Task: estimate the DFT-LDA result for SnZn₄S₃Se₂ (Imm2, No. 44).
Answer: V/N 22.1 A^3/atom

Task: estimate the DFT (PBEsol) result for CaGa₂AsPO₇ (R3, No. 146).
Answer: calculated VBM–CBM gap 3.49 eV

Q: What does DFT (PBEsol) give for Pb₄GeSe₃Te₂ (R-3m, No. 166) (remark: doubtful: the gap is so narrow that the bands may be inverted)?
A: The CBM effective mass is 0.11 m₀.

Q: What does r2SCAN meta-GGA give for AgVO₃ (silver metavanadate) (C2/m, No. 12) (on the lattice of AgTaO3)?
A: The E_onset (α = 10 μm⁻¹) is 2.505 eV, the n(589 nm) is 2.955, the Im(ñ) at 589 nm is 0.154 and the n(193 nm) is 1.908.

Q: What does r2SCAN+D3(BJ) give for C₃H₅ClN₂S (P2₁/c, No. 14)?
A: The E_form is -0.17 eV/atom.

Q: What does r2SCAN meta-GGA give for stannite Cu2CdGeSe4 (I-42m) (-1.2% uniaxial strain along [110])?
A: The V/N is 23.0 A^3/atom.

Task: estimate the HISS result for Fe₃Pt₄Al (Pmmm, No. 47).
Answer: magnetization M 1.34 μB/atom

Q: What does DFT (PBEsol) give for Fe₄CoPdAu₂ (I4/mmm, No. 139)?
A: The D(E) averaged from about 0.2 eV below to about 0.2 eV above EF is 0.772 states/eV per atom, the spin polarisation of the electronic states near the Fermi level is -59.56 % and the maximum atom-resolved spin moment is 2.739 μ_B.

Q: What does MACE-MPA-0+D3(BJ) (machine-learned potential) give for HfZrMoTiO₈ (P222, No. 16) (+0.8% uniaxial strain along [010])?
A: The V/N is 10.9 A^3/atom.

Task: estimate the HSE06 hybrid DFT result for Ag₂HgGeSOTe₂ (P1, No. 1) (+0.5% biaxial strain in the (001) plane).
Answer: calculated VBM–CBM gap 0.31 eV

Task: estimate the HSEsol result for B19 MoPt (+3% biaxial strain in the (001) plane, other dimensions held).
Answer: calculated VBM–CBM gap 0.00 eV

Task: estimate the evGW0@r2SCAN result for Hf2PtS2Se4 (Cm) (+2% uniaxial strain along [001]).
Answer: calculated direct gap Eg,dir 1.855 eV